{"formula": "tetragonal vanadyl arsenate (VO(AsO4))", "sg": "P4/n", "case": "(0 0 1) face", "xc": "HSE06, as a correction to r²SCAN+rVV10", "HSE06 depth of the valence band maximum below the vacuum level [eV]": 9.22}
{"formula": "Ba5V3O13", "sg": "P63/m", "xc": "r²SCAN+U", "net magnetic moment μ [μB/atom]": 0.00}
{"formula": "monoclinic silicon(IV) oxide (SiO2)", "sg": "C2/c", "case": "Cu_i defect", "xc": "r²SCAN, against HSE06's band edges", "donor ionization energy ΔED from the conduction band edge [eV]": 1.81, "acceptor CTL w.r.t. VBM [eV]": 5.94, "deepest defect level measured from the nearest band edge [eV]": 1.81}
{"formula": "hexagonal Fe6 Ge1 Si1", "sg": "P-6m2", "xc": "r2SCAN", "mass per unit volume [g cm⁻³]": 7.61, "cohesive energy per atom [eV per atom]": 4.66, "Fermi-level density of states [per eV per atom]": 0.573}
{"formula": "Tl5Cu4Sc10S20", "sg": "P2/m", "xc": "r²SCAN+rVV10", "volume [Å3/atom]": 21.2}
{"formula": "BaSi4O9", "sg": "P-6c2", "case": "(11-22) surface", "xc": "G₀W₀@r²SCAN, with the vacuum from r²SCAN", "electron affinity χ of the lowest-energy surface from G_0W_0 [eV]": 1.99, "IP (G0W0, most stable surface) [eV]": 9.64}
{"formula": "orthorhombic C2 Mo2 V1", "sg": "Cmcm", "xc": "r2SCAN", "bulk modulus B0 [GPa]": 316}
{"formula": "cubic Cd3 Mg1 Te4", "sg": "P-43m", "xc": "HSE06", "volume [Å3/atom]": 34.9}
{"formula": "orthorhombic Al1 Cr1 O12 Ta2 Ti2", "sg": "Cmmm", "xc": "HSE06", "maximum atomic magnetic moment μ_max [μ_B]": 2.45, "spontaneous magnetization [T]": 0.00, "lowest energy among non-FM spin configurations, referenced to FM [meV per magnetic atom]": -2}
{"formula": "TaMo2Sb", "sg": "P4/nmm", "xc": "r2SCAN", "formation energy per atom [eV per atom]": -0.07}
{"formula": "rhombohedral Bi2 Li1 Na1 O6", "sg": "R3", "xc": "HSE06", "formation energy per atom [eV per atom]": -1.11}
{"formula": "orthorhombic In1 Pd1 Sb1", "sg": "Aem2", "xc": "r2SCAN", "elastic shear modulus [GPa]": 31, "Young's modulus E [GPa]": 84}
{"formula": "NASICON-type silver titanium phosphate", "xc": "HSE06", "formation energy per atom [eV per atom]": -2.51}
{"formula": "Ti2TaO2N", "sg": "P-6m2", "case": "(11-21) surface", "xc": "r2SCAN", "WF [eV]": 3.69}
{"formula": "rhombohedral Be4 N4 W1", "sg": "R3m", "xc": "r2SCAN", "volume [Å3/atom]": 7.7}
{"formula": "orthorhombic Al2 Ba1 Zn3", "sg": "Cmcm", "xc": "r2SCAN", "volume [Å3/atom]": 20.5}
{"formula": "tetragonal Al1 Au1 Pd2 (1 0 0)", "sg": "P4/mbm", "xc": "r2SCAN", "WF [eV]": 4.20}
{"formula": "CdZnBe2Te4", "sg": "P21", "xc": "a search for surface states (r²SCAN+rVV10)", "remark": "may differ on a face or cut of like energy", "theoretical band gap narrowing due to unoccupied surface states [eV]": 0.00, "theoretical extent of occupied surface states into the band gap [eV]": 0.00, "theoretical total in-gap energy width of surface states [eV]": 0.00}
{"formula": "rhombohedral perovskite lanthanum aluminium oxide", "case": "ion: H, by: interstitial, directions: 3", "xc": "a learned potential (on structures that it relaxed and DFT didn't)", "energy barrier for interstitial hydrogen migration in three dimensions from a machine-learned interatomic potential [eV]": 0.31}
{"formula": "hexagonal B1 Mg1", "sg": "P63/mmc", "xc": "r2SCAN", "volume [Å3/atom]": 14.6}
{"formula": "monoclinic O32 Sr23 Zn1 Zr4", "sg": "Cm", "xc": "PBE0", "volume [Å3/atom]": 17.2}
{"formula": "CdIn6SnTe8Se4", "sg": "P1", "xc": "r²SCAN+rVV10", "elastic shear modulus [GPa]": 13, "Young's modulus E [GPa]": 33}
{"formula": "hexagonal In1 N1 Ti2", "sg": "P63/mmc", "xc": "r2SCAN", "mass per unit volume [g cm⁻³]": 6.52, "E_compound − E_competing phases [meV/atom]": -52, "cohesive energy per atom [eV per atom]": 5.35, "Fermi-level density of states [per eV per atom]": 0.56, "experiment": "density 6.54 g/cm³ (theoretical density from lattice parameters)"}
{"formula": "TeClF5", "sg": "P1", "case": "(111) surface", "xc": "r²SCAN+rVV10", "γ_surf [J/m^2]": 0.11}
{"formula": "orthorhombic Ge1 Se4 Sn3 (0 0 1)", "sg": "Pmc21", "case": "against: TiO2", "xc": "r²SCAN+rVV10", "remark": "from the mean of two unlike faces", "depth of the valence band maximum below the vacuum level in semilocal DFT [eV]": 4.69, "E_vac − E_CBM (semilocal DFT) [eV]": 3.79}
{"formula": "monoclinic As1 Ga3 Ge2 Mo3 (1 3 -1)", "sg": "C2", "xc": "r²SCAN+rVV10", "γ_surf [J/m^2]": 1.85}
{"formula": "orthorhombic B1 C1 Ta2 (1 0 1)", "sg": "Cmcm", "xc": "r2SCAN", "γ_surf [J/m^2]": 2.28}
{"formula": "ThFe3Co2", "sg": "P6/mmm", "xc": "r²SCAN, from the Fermi surface", "average plasma frequency ωp [eV]": 3.77}
{"formula": "monoclinic thallous thiocarbonate (Tl2CS3)", "sg": "C2/c", "xc": "r²SCAN+rVV10", "formation energy per atom [eV per atom]": -0.13, "experiment": "Tl2CS3 (phase not stated): formation enthalpy -87.9 kJ/mol (298 K)"}
{"formula": "SrY2Ge4O12", "sg": "P4/nbm", "case": "(100) surface", "xc": "r2SCAN", "remark": "may be polar", "γ_surf [J/m^2]": 1.28}
{"formula": "Li31ZnO(CN2)15(OH)", "sg": "Cm", "xc": "r²SCAN+rVV10", "elastic shear modulus [GPa]": 14, "Young's modulus E [GPa]": 39}
{"formula": "rhombohedral Bi12 Ca16 Nb1 S20 Sc15", "sg": "R3m", "xc": "r²SCAN+rVV10", "mass per unit volume [g cm⁻³]": 5.04, "E_compound − E_competing phases [meV/atom]": 66, "cohesive energy per atom [eV per atom]": 4.82, "Fermi-level density of states [per eV per atom]": 0.18}